| Compound | Case | Functional | Remark | Average number of solute–outer water hydrogen bonds with the solute as donor | Average number of hydrogen bonds accepted from outer-sphere water molecules |
|---|---|---|---|---|---|
| aqueous C2H10N2²⁺ | singlet, protonated at amine N ×2; ligand, in any protonation state: ethylenediamine | B3LYP-D4/C-PCM with 12 explicit outer waters | a structure keeps a stray imaginary mode | 5 | 0.0 |